Calculated properties

1. B2 Mn1 Mo4 Si1 in Fmmm, neutral B self-interstitial (Bᵢ), 32 atoms per supercell: PBEsol (remark: not the ground state) density of states within about 0.4 eV of the Fermi energy 0.613 states/eV per atom, degree of spin polarisation around EF 9.43 %, total magnetization of the cell 7.774 μ_B, largest on-site spin moment 1.823 μ_B